{"formula": "single-layer AlGaS2Se with the α-In2Se3 structure, layer sequence S–Al–Se–Ga–S from the bottom", "case": "the polar form is the one with its fourfold metal below, in a form with sixfold metals and the middle anion off-centre, on the polar form's lattice", "xc": "r2SCAN meta-GGA", "remark": "not checked against measurements", "ΔE_tot w.r.t. the polar polymorph [meV per 5-atom cell]": -32.45}